Calculated properties

PW6B95-D3(BJ) on a saddle from the learned potential OrbMol-v2 gives the gas-phase oxidative addition Ir(C2H4)Cp + N2H4 → Ir(C2H4)(NH2)2Cp (remark: not checked against measurements; DFT didn't confirm this saddle) a saddle-point electronic energy on the singlet PES relative to the reactant asymptote of 48.5 kJ mol⁻¹.
PBE0-D3(BJ) on a saddle from the learned potential OrbMol-v2 predicts that the gas-phase proton-transfer reaction Rh(NH2)3F3 + NH3 → Rh(NH2)4F2 + HF (remark: not checked against measurements; DFT didn't confirm this saddle; spin-contaminated) has a TS electronic energy relative to isolated reactants (doublet surface) of 79.8 kJ mol⁻¹.
PBE0-D3(BJ) on a saddle from the learned potential OrbMol-v2 gives the gas-phase ligand exchange Ni(Me-amd)2 + BH3 → NiH(Me-amd) + BH2N(C(CH3)(NCH3))(CH3) (Me-amd: N,N'-dimethylacetamidinate) (remark: not checked against measurements; DFT didn't confirm this saddle) an electronic energy of the step 2 of 2 transition state on the triplet surface relative to separated reactants of -78.5 kJ mol⁻¹.
PBE0-D3(BJ) on a saddle from the learned potential OrbMol-v2 predicts that the vapor-phase abstraction reaction of GeH4 with bromine atoms producing GeH3 and HBr (remark: not checked against measurements; DFT didn't confirm this saddle) has a TS electronic energy relative to isolated reactants (doublet surface) of -37.4 kJ mol⁻¹.
ωB97M-V on a saddle from the learned potential OrbMol-v2 gives the gas-phase ligand exchange Ir(acac)(cod) + SiH(CH3)3 → IrH(cod) + Si(CH3)3(OC(CH3)(CHC(CH3)(O))) (acac: acetylacetonate, cod: 1,5-cyclooctadiene) (remark: not checked against measurements; DFT didn't confirm this saddle) a relative electronic energy of the singlet TS for step 1 of 2 (separated reactants taken as zero) of -1.3 kJ mol⁻¹.